| compound | space group | theory | E$_{form}$ [eV atom⁻¹] |
|---|---|---|---|
| Mg$_{4}$ReN$_{5}$ | P$\bar{1}$ | PBEsol | -0.71 |
| neptunium dodecaboride | Fm$\bar{3}$m | r2SCAN | -0.26 |
| Ce$_{2}$Ni$_{2}$Zn | Immm | r2SCAN | -0.32 |
| ScPd$_{2}$Hg | Fm$\bar{3}$m | r2SCAN | -0.68 |
| LaCo$_{4}$Si$_{4}$ | I4/m | PBE | -0.60 |
| TiTa2B4 | Immm | r2SCAN | -0.97 |
| Ra$_{3}$AsAt$_{2}$I | Pmmm | r2SCAN | -1.66 |
| ordered Na$_{0.5}$Li$_{0.5}$GaTe$_{2}$ | I$\bar{4}$ | r²SCAN+rVV10 | -0.68 |
| LaPt$_{2}$Pb | P6$_{3}$/mmc | r2SCAN | -0.83 |
| LaBiIrO$_{6}$ | Pc | r2SCAN | -1.75 |
| Rb$_{2}$LiLaBr$_{6}$ | Fm$\bar{3}$m | r²SCAN+rVV10 | -2.04 |
| EuMg(CO$_{3}$)$_{2}$ | R$\bar{3}$ | r2SCAN | -2.29 |
| Nd$_{3}$(OH)$_{9}$·4H$_{2}$O | P2$_{1}$/m | r²SCAN+rVV10 | -1.73 |
| CsIn$_{5}$Te$_{8}$ | I$\bar{4}$m2 | r2SCAN | -0.59 |
| BaPaNbO$_{6}$ | P$\bar{6}$c2 | r2SCAN | -3.41 |
| IrReO$_{4}$ | Cmmm | PBEsol | -1.15 |
| Rb$_{2}$CrO$_{3}$ | C2/c | HSE06 | -1.81 |
| Mn$_{3}$Zn$_{3}$SiAs$_{2}$ | Amm2 | r2SCAN | -0.06 |
| thortveitite-type indium pyrosilicate | - | PBE | -2.22 |
| NaTlS | R$\bar{3}$m | r²SCAN+rVV10 | -0.82 |
| PaNi2B2 | I4/mmm | r2SCAN | -0.45 |
| Cs$_{3}$NiSiO$_{5}$ | P2$_{1}$ | r²SCAN+U | -1.97 |
| CaNiMnO$_{5}$ | P$\bar{1}$ | r²SCAN+U | -1.90 |
| LiCu$_{3}$TiS$_{4}$ | P$\bar{4}$3m | PBE | -0.85 |
| Ni$_{3}$AuSb$_{8}$ | R$\bar{3}$ | r2SCAN | -0.14 |
| Bi2CdO6 | P-31m | r²SCAN+rVV10 | -0.89 |
| BaSr$_{2}$Au$_{2}$As$_{2}$ | Immm | PBE | -0.94 |
| Cs2LiCrF6 | P-3m1 | r²SCAN+U | -3.15 |
| Mn$_{4}$O$_{3}$F$_{5}$ | Imm2 | r2SCAN | -2.52 |
| Na$_{2}$Fe$_{2}$MoO$_{5}$ | P$\bar{1}$ | r²SCAN+U | -1.75 |
| ZnZrF6 | Fm-3m | PBE | -3.21 |
| Ti$_{3}$Te | I4/mcm | r2SCAN | -0.37 |